Q: What does r2SCAN+SOC give for substitutional palladium on the molybdenum site in A15 Mo₃Pt in No. 223 (2.08% Pd substitution) (remark: doubtful)?
A: The electronic density of states near the Fermi level (within about 0.4 eV) is 0.954 states/eV per atom.

Task: estimate the HSEsol result for a neutral aluminum-on-silver antisite (next to 8 Ag and 4 Al) in AgAl in No. 12 (24-site supercell).
Answer: electronic density of states near the Fermi level (within about 0.4 eV) 0.233 states/eV per atom

Task: estimate the r2SCAN+SOC result for a neutral palladium vacancy (site 1 of 4) in PtPd₉Au₂ in No. 123 (24-site supercell).
Answer: electronic density of states near the Fermi level (within about 0.4 eV) 1.305 states/eV per atom

Task: estimate the GGA-PBEsol result for Gd4RhIn in F-43m.
Answer: electronic density of states near the Fermi level (within about 0.4 eV) 1.574 states/eV per atom, spin polarisation near the Fermi level -40.37 %, arithmetic mean of the Voigt and Reuss shear moduli 27.66 GPa, VRH Young's modulus 72.34 GPa, C11 102.2 GPa and C12 42.81 GPa

Q: What does rev-vdW-DF2 give for CdSn₂S₃ in No. 139?
A: The electronic density of states near the Fermi level (within about 0.4 eV) is 0.088 states/eV per atom.

Q: What does GGA-PBEsol give for Fe₄Co₇Pt₃ in No. 99?
A: The electronic density of states near the Fermi level (within about 0.4 eV) is 0.917 states/eV per atom, the spin polarisation near the Fermi level is -49.01 % and the maximum local spin moment is 2.734 μ_B.

Task: estimate the r²SCAN result for substitutional zinc on the gold site (next to 10 Mg) in Mg₅Au₃ in No. 140 (16.7% Zn substitution) (remark: doubtful).
Answer: electronic density of states near the Fermi level (within about 0.4 eV) 0.230 states/eV per atom

Task: estimate the mBEEF result for MgLa₁₂In₃ in No. 123.
Answer: electronic density of states near the Fermi level (within about 0.4 eV) 1.285 states/eV per atom

Q: What does HSE03 give for MoN in P31c (remark: doubtful: the cell isn't fully relaxed)?
A: The electronic density of states near the Fermi level (within about 0.4 eV) is 0.292 states/eV per atom.

Q: What does GGA-PBEsol give for Cl substituting for C in Hf4TiC2N3 in Immm (1 in 6)?
A: The electronic density of states near the Fermi level (within about 0.4 eV) is 0.330 states/eV per atom.

Task: estimate the r²SCAN result for substitutional silicon on the germanium site (site 2 of 7) in Sn₅Ge₇ in No. 8 (14.3% Si substitution).
Answer: electronic density of states near the Fermi level (within about 0.4 eV) 0.061 states/eV per atom

Task: estimate the TASK result for Hf substituting for Ca in CaY2InN in P4/mmm (25% Hf).
Answer: electronic density of states near the Fermi level (within about 0.4 eV) 0.285 states/eV per atom

Q: What does r²SCAN give for SrPd₃CuB in No. 191?
A: The electronic density of states near the Fermi level (within about 0.4 eV) is 0.280 states/eV per atom.

Q: What does LDA (VWN) give for PtPdNi₃ in No. 12?
A: The electronic density of states near the Fermi level (within about 0.4 eV) is 1.569 states/eV per atom, the spin polarisation near the Fermi level is -49.98 % and the maximum local spin moment is 0.784 μ_B.

Q: What does optB88-vdW give for substitutional indium on the tantalum site in TaS₂ in No. 166 (1 out of 8)?
A: The electronic density of states near the Fermi level (within about 0.4 eV) is 0.422 states/eV per atom.

Q: What does MS1 give for neutral hydrogen at an interstitial site in Ca₂Pt₃AlGe₄ in No. 115 (30-site supercell)?
A: The electronic density of states near the Fermi level (within about 0.4 eV) is 0.358 states/eV per atom.

Task: estimate the SCAN+rVV10 result for a neutral Pt vacancy (9-fold site) in Ca3Pt4Si2 in C2/m (27-atom cell).
Answer: electronic density of states near the Fermi level (within about 0.4 eV) 0.450 states/eV per atom

Task: estimate the MS-PBEl result for ScPt₂Ga₇ in No. 69.
Answer: electronic density of states near the Fermi level (within about 0.4 eV) 0.269 states/eV per atom

Q: What does MS-B86bl give for substitutional lead on the titanium site in TiNb₃S₆ in No. 182 (1 out of 4)?
A: The electronic density of states near the Fermi level (within about 0.4 eV) is 0.265 states/eV per atom, the spin polarisation near the Fermi level is 66.30 %, the net magnetic moment of the simulation cell (spin only) is 2.26 μ_B and the maximum local spin moment is 0.888 μ_B.

Q: What does r²SCAN give for Mg₂IrCu₃ in No. 166?
A: The electronic density of states near the Fermi level (within about 0.4 eV) is 0.416 states/eV per atom.

Task: estimate the GGA-PBEsol result for Co substituting for Ta in alpha-Ta2C in P-3m1 (1 in 18).
Answer: electronic density of states near the Fermi level (within about 0.4 eV) 0.370 states/eV per atom

Task: estimate the r2SCAN-L result for a neutral scandium vacancy (site 4 of 4) in Sc₉HfAl₂ in No. 123 (24-site supercell).
Answer: electronic density of states near the Fermi level (within about 0.4 eV) 1.316 states/eV per atom

Q: What does HSE give for RuPd₇ in No. 225?
A: The electronic density of states near the Fermi level (within about 0.4 eV) is 1.105 states/eV per atom.

Q: What does optB88-vdW give for substitutional silver on the gold site (5-fold site) in Sr₂Au₃Zn₄Al in No. 21 (1 out of 9)?
A: The electronic density of states near the Fermi level (within about 0.4 eV) is 0.438 states/eV per atom.

Q: What does r²SCAN give for Rb₃As₂ in No. 15?
A: The electronic density of states near the Fermi level (within about 0.4 eV) is 0.851 states/eV per atom.

Task: estimate the GGA-PBEsol result for TaFeCo₄ in No. 216.
Answer: electronic density of states near the Fermi level (within about 0.4 eV) 1.277 states/eV per atom, spin polarisation near the Fermi level -53.27 % and maximum local spin moment 2.597 μ_B

Q: What does GGA-PBEsol give for Sn substituting for Ru in RuB2 in Pmmn (1 in 8)?
A: The electronic density of states near the Fermi level (within about 0.4 eV) is 0.322 states/eV per atom.

Task: estimate the r2SCAN+D3(BJ) result for ordered LaZn₂Ga₀.₅Al₁.₅ in No. 115.
Answer: electronic density of states near the Fermi level (within about 0.4 eV) 0.281 states/eV per atom

Task: estimate the optB86b-vdW result for a neutral selenium-on-tellurium antisite (site 1 of 2) in La₈Bi₃Te₄Se in No. 166 (32-site supercell).
Answer: electronic density of states near the Fermi level (within about 0.4 eV) 0.628 states/eV per atom

Task: estimate the WC result for YTiCu₂Pd₄ in No. 25.
Answer: electronic density of states near the Fermi level (within about 0.4 eV) 0.566 states/eV per atom

Q: What does LDA give for substitutional bismuth on the platinum site (next to 1 S, 2 Se and 3 Te) in ordered PtSSe₀.₅Te₀.₅ in No. 8 (1 out of 12)?
A: The electronic density of states near the Fermi level (within about 0.4 eV) is 0.234 states/eV per atom.

Task: estimate the GGA-PBEsol result for Sn substituting for In in ZrPtPdIn in F-43m (1 in 8).
Answer: electronic density of states near the Fermi level (within about 0.4 eV) 0.557 states/eV per atom